{"formula": "monoclinic zirconium dioxide", "case": "complex formed by Zr-site Sc and a missing O atom (Sc_Zr–v_O), charge +1, on the O site with 3 Zr at 2.05 to 2.16 Å, atom: Sc with 6 O at 2.06 to 2.25 Å, part of the defect", "xc": "PBEsol ΔSCF on r2SCAN geometries", "remark": "such values missed their lab check, which had only other elements", "Sc 2p core-level binding energy shift relative to substitutional Sc on the Zr site in charge state -1 [eV]": 0.40}
{"formula": "4H-silicon carbide", "case": "complex formed by C-site Cl and Si-site Sc (Cl_C–Sc_Si), 4H polytype, charge -2, on the C site with 4 Si at 1.88 to 1.90 Å and the Si site with 4 C at 1.88 to 1.89 Å, atom: Sc with 3 C at 2.07 to 2.14 Å and 1 Cl at 2.31 Å, part of the defect", "xc": "PBEsol ΔSCF on r2SCAN geometries", "remark": "such values missed their lab check, which had only other elements; less sure, as charge may have moved towards the hole", "Sc 2p core-level binding energy shift relative to substitutional Sc on the Si site in charge state -1 [eV]": -0.01}
{"formula": "wurtzite gallium(III) nitride", "sg": "P6_3mc", "case": "complex formed by Ga-site In and Ga-site Sc (In_Ga–Sc_Ga), charge 0, atom: Sc with 4 N at 2.05 to 2.07 Å, part of the defect", "xc": "PBEsol ΔSCF on r2SCAN geometries", "remark": "such values missed their lab check, which had only other elements", "Sc 2p core-level binding energy shift relative to substitutional Sc on the Ga site in charge state 0 [eV]": -0.06}
{"formula": "MgO", "sg": "Fm-3m", "case": "Ga on Mg's site next to Sc on Mg's site, charge 0, atom: Sc with 6 O at 2.11 to 2.27 Å, part of the defect", "xc": "HSE06 ΔSCF on r2SCAN geometries", "remark": "such values missed their lab check, which had only other elements; less sure, as charge may have moved towards the hole", "Sc 2p core-level binding energy shift relative to substitutional Sc on the Mg site in charge state +1 [eV]": -2.15}